DFT results

La<sub>4</sub>Y<sub>2</sub>O<sub>9</sub> (space group C2/m), element: O; r2SCAN-L; derivative of the average ¹⁷O chemical shielding with respect to volume strain -0.47 ppm per %; largest ¹⁷O CSA span 404 ppm